Simulation summary

| Crystal | Symmetry | System | Method | Remark | Result |
|---|---|---|---|---|---|
| orthorhombic Ca2AgKCl6 | Cmcm, #63 | element: Ag, temperature: 600, vacancies: 0 | PET-MAD, by classical dynamics | an upper limit | log10 of the Ag tracer diffusivity (or its upper bound) at 600 K in the defect-free crystal from universal MLIP molecular dynamics -5.85 cm²/s; universal-MLIP MD log₁₀(σ) for Ag ion conduction in the defect-free lattice at T = 600 K (value or upper bound) -1.82 S/cm |
| orthorhombic SnAg3KS4 | I222, #23 | element: Ag, temperature: 600, vacancies: 0 | PET-MAD, by classical dynamics | an upper limit | log10 of the Ag tracer diffusivity (or its upper bound) at 600 K in the defect-free crystal from universal MLIP molecular dynamics -4.92 cm²/s; universal-MLIP MD log₁₀(σ) for Ag ion conduction in the defect-free lattice at T = 600 K (value or upper bound) 0.41 S/cm |
| K2Ag2Ca3Br10 | C2/m | element: Ag, temperature: 600, vacancies: 0 | PET-MAD, by classical dynamics | - | log10 of the Ag tracer diffusivity (or its upper bound) at 600 K in the defect-free crystal from universal MLIP molecular dynamics -4.89 cm²/s; universal-MLIP MD log₁₀(σ) for Ag ion conduction in the defect-free lattice at T = 600 K (value or upper bound) -0.55 S/cm; Arrhenius activation energy of Ag diffusivity in the defect-free lattice from MD with a universal interatomic potential 0.15 eV |